We ran DFT-PBEsol on the (11-20) surface plane of δ1-MoN (12.8 Å film) and found that its DOS within ~0.2 eV of EF is 0.568 states/eV per atom.
We ran DFT-r2SCAN on the (110) surface plane of tetragonal BaO2 in I4/mmm (16.0 Å film) and found that its calculated bandgap is 2.7 eV.
We ran PBE+D3(BJ) on Cl8 Nb1 Sb1 in P2 and found that its calculated bandgap is 1.5 eV.
When Cd5 Pb1 S3 Se2 Te1 in Cm is calculated with DFT-PBEsol, the volume per atom is 29 Å^3/atom.